An Au atom occupying a Ga lattice site (Au_Ga) in zincblende GaAs (charge +1, spin 3/2, about C3v symmetry, nucleus: Au with 4 As at 2.51 to 2.53 Å, part of the defect and with the most spin) was studied in HSE06 (remark: transition-metal guests' couplings missed their lab check; the ground state is unsure; the orbital term is left out, and may be large), where its smallest-magnitude principal value of the ¹⁹⁷Au hyperfine tensor equals -49.2 MHz, its ¹⁹⁷Au principal hyperfine coupling constant of intermediate magnitude equals -52.0 MHz, its ¹⁹⁷Au principal hyperfine coupling constant of largest magnitude equals -52.0 MHz and its ¹⁹⁷Au isotropic hyperfine constant, core-polarization contribution equals -12.8 MHz.